Computed values

With r2SCAN+SOC, we obtain for hole transport in spinel magnesium orthogermanate a thermoelectric power (TEP) at 600 K with doping of 1e+18 per cubic centimetre of 839 uV/K, a thermoelectric power (TEP) at 600 K with doping of 1e+19 per cubic centimetre of 641 uV/K, a thermoelectric power (TEP) at 600 K with doping of 1e+20 per cubic centimetre of 443 uV/K and a thermoelectric power (TEP) at 600 K with doping of 1e+21 per cubic centimetre of 248 uV/K.

Calculations on Y2Rh3Ga in R-3m, no. 166 with r2SCAN yield an electrical resistivity along the a axis at 300 K of 35 μΩ cm and an electrical resistivity along the c axis at 300 K of 16 μΩ cm.